First-principles data

Crystal, Symmetry, Method, Result
Sr2V3O8(OH), P2_1/m, r2SCAN+U, elastic constant C44 39.9 GPa; elastic constant C55 36.5 GPa; elastic constant C66 43.9 GPa; elastic constant C15 -18.5 GPa; elastic constant C25 -3.3 GPa; elastic constant C35 -4.6 GPa
Na2Li2RhO4, C2/m, r2SCAN, formation energy from the elements -1.58 eV/atom
orthorhombic CuFe2S3, -, r2SCAN, density-of-states mass of conduction electrons 6.2 m₀; effective DOS Nc (T = 300 K) 3.8e+20 cm⁻³; ΔE to next CB (same spin) 0.00 eV; hole eff. mass 1.6 m₀; DOS effective mass m*_DOS (holes) 2.9 m₀; effective DOS Nv (T = 300 K) 1.2e+20 cm⁻³
AgGa4Al5, C2/m, r2SCAN, average Bader volume of Ag 19.7 Å³; average Bader volume of Ga 19.1 Å³; average Bader volume of Al 13.8 Å³